DFT results

VMoAs4 in Cm was studied in DFT-r2SCAN, where its mean spins with what they induce (V) equals 0.70 μB.
Within DFT-r2SCAN, PtVNb6 in #200 is found to have a mean spins with what they induce (V) of 1.55 μB.
Within DFT-r2SCAN, SnFeLaSrO6 in #7 is found to have a mean spins with what they induce (Fe) of 4.94 μB.
Within DFT-r2SCAN, MnV2B2 in #71 (remark: With all its spins parallel, the crystal lies 18 meV per spin above this order in r2SCAN, which is far less than in the model. So its spins don't follow the model, and none of these values can be relied on) is found to have a mean spins with what they induce (V) of 0.34 μB and a mean spins with what they induce (Mn) of 1.82 μB.
Ag(BF4)Cl in P4/nmm was studied in DFT-r2SCAN, where its mean spins with what they induce (Ag) equals 0.20 μB.
VSr2O4 in #14 was studied in r²SCAN+U, where its mean spins with what they induce (V) equals 1 μB.
Within r²SCAN+U, WCuCa2O6 in #14 is found to have a mean spins with what they induce (Cu) of 1 μB.
PtNiSr3O6 in #167 was studied in r²SCAN+U, where its mean spins with what they induce (Ni) equals 2 μB.
CoMn2O6 in Cmce was studied in r²SCAN+U+rVV10, where its mean spins with what they induce (Co) equals 1 μB and its mean spins with what they induce (Mn) equals 3 μB.
MnFeN2 in I-42d was studied in DFT-r2SCAN, where its mean spins with what they induce (Mn) equals 2.78 μB and its mean spins with what they induce (Fe) equals 3.77 μB.
Within r²SCAN+U, Rb2MnF6 in P63mc is found to have a mean spins with what they induce (Mn) of 3 μB.
PtPd2V in #11 was studied in DFT-r2SCAN, where its mean spins with what they induce (V) equals 1.23 μB.
SnNiF6 in #148 was studied in r²SCAN+U, where its mean spins with what they induce (Ni) equals 2 μB.
V4SnS8 in #216 was studied in DFT-r2SCAN (remark: With all its spins parallel, the crystal lies 45 meV per spin above this order in r2SCAN, which is far more than in the model. So its spins don't follow the model, and none of these values can be relied on), where its mean spins with what they induce (V) equals 1.63 μB.
Within r²SCAN+rVV10, MnSn5Se6 in C2/m is found to have a mean spins with what they induce (Mn) of 5 μB.
Within r²SCAN+U+rVV10, Fe2KCsCl8 in #12 is found to have a mean spins with what they induce (Fe) of 5 μB.
PtMn2Zr3 in #123 was studied in DFT-r2SCAN (remark: With all its spins parallel, the crystal lies 5.0 meV per spin above this order in r2SCAN, which is far more than in the model. So its spins don't follow the model, and none of these values can be relied on), where its mean spins with what they induce (Mn) equals 2.29 μB.
Within DFT-r2SCAN, V2CSb in #166 (remark: With all its spins parallel, the crystal lies 23 meV per spin above this order in r2SCAN, which is far less than in the model. So its spins don't follow the model, and none of these values can be relied on) is found to have a mean spins with what they induce (V) of 0.79 μB.
RuGaSbO6 in #102 was studied in DFT-r2SCAN, where its mean spins with what they induce (Ru) equals 2 μB.
MnPdPtO6 in P-31c was studied in DFT-r2SCAN, where its mean spins with what they induce (Mn) equals 3 μB.
Within r²SCAN+U, CoTiO3 in R-3 is found to have a mean spins with what they induce (Co) of 3 μB.
Within r²SCAN+rVV10, GdHBr2 in #194 is found to have a mean spins with what they induce (Gd) of 7 μB.
PbAgK2F8 in #2 was studied in DFT-r2SCAN, where its mean spins with what they induce (Ag) equals 1 μB.
IrSr2NaO6 in #14 was studied in DFT-r2SCAN, where its mean spins with what they induce (Ir) equals 2 μB.
FeSc6Te2 in #189 was studied in DFT-r2SCAN, where its mean spins with what they induce (Fe) equals 2.06 μB.
Within r²SCAN+U, MnBi2F8 in #12 is found to have a mean spins with what they induce (Mn) of 5 μB.
Within DFT-r2SCAN, LaFeRuGe2 in I-4m2 is found to have a mean spins with what they induce (Fe) of 2.78 μB.
Fe2BaP2 in #139 was studied in DFT-r2SCAN, where its mean spins with what they induce (Fe) equals 2.64 μB.
Within DFT-r2SCAN, MnAcIO6 in #149 is found to have a mean spins with what they induce (Mn) of 5 μB.
Sr2VCl6 in P21/c was studied in r²SCAN+U+rVV10, where its mean spins with what they induce (V) equals 3 μB.
Within r²SCAN+U, BaCoF4 in I4/mcm is found to have a mean spins with what they induce (Co) of 3 μB.
Within DFT-r2SCAN, VGaO3 in #63 is found to have a mean spins with what they induce (V) of 1.91 μB.